Calculated properties

Q: What does r2SCAN give for In2Sc6C [Fm-3m, no. 225]?
A: The Vzz(Sc) is -5.54 ×10²¹ V/m², the EFG asymmetry (Sc) is 0.00, the magnitude of e²qQ/h at the Sc site is 29.5 MHz, the highest Sc NQR frequency is 6.31 MHz, the Vzz(In) is 0.00 ×10²¹ V/m² and the Vzz(C) is 0.00 ×10²¹ V/m².

Q: What does r²SCAN+U give for CeSrO2I [Cmcm, no. 63]?
A: The Vzz(Sr) is 8.75 ×10²¹ V/m², the EFG asymmetry (Sr) is 0.15, the magnitude of e²qQ/h at the Sr site is 64.5 MHz, the highest Sr NQR frequency is 10.7 MHz, the Vzz(O) is 0.99 ×10²¹ V/m² and the EFG asymmetry (O) is 0.19.

Q: What does r2SCAN give for AuPt9Sc2 [P4/mmm, no. 123]?
A: The Vzz(Sc) is -0.34 ×10²¹ V/m², the EFG asymmetry (Sc) is 0.00, the magnitude of e²qQ/h at the Sc site is 1.80 MHz and the highest Sc NQR frequency is 0.386 MHz.

Q: What does r2SCAN give for X1-lanthanum oxyorthosilicate?
A: The Vzz(Si) is -2.21 ×10²¹ V/m² and the EFG asymmetry (Si) is 0.88.